Computed values

Sc3TiNiPt (Pmma), 2 + 2 superlattice by PBEsol → mean distance from Pt to its 13 nearest neighbours 2.949 Å